Computed values

Cu4Se5Si2Te [P1, #1] / HSE / energy of mixing ΔE_mix (reference states: Cu2SiSe3 and Cu2SiTe3, both in space group Cc): 16.75 meV/atom